Cr in Cu by r²SCAN -> concentration coefficient of the stacking fault energy (SFE) -0.005 mJ/m² per at.%, SFE of the pure metal 51.074 mJ/m², solute relaxation volume 3.878 Å³